Computed values

compound; symmetry; system; theory; remark; result
rhombohedral Sb2Te3; R-3m; Ti on Sb's site, with the pure elements as reservoirs; r2SCAN+rVV10 with HSE06 band edges; "an unsure finite-size correction; not checked against measurements"; "formation energy with Fermi level in mid gap -1.51 eV; most stable charge with Fermi level in mid gap 1 e"
gas-phase reaction MoOF4 + SiF(OH)(OSiH3)2 → Mo(OSiF(OSiH3)2)(OH)F4; -; "second reactant: a molecular model of a silanol beside a fluoride; surface modeled: silica"; ωB97M-V//ωB97X-D3(BJ); not checked against measurements; activation enthalpy at 298 K (from separated reactants, singlet path) 86.9 kJ/mol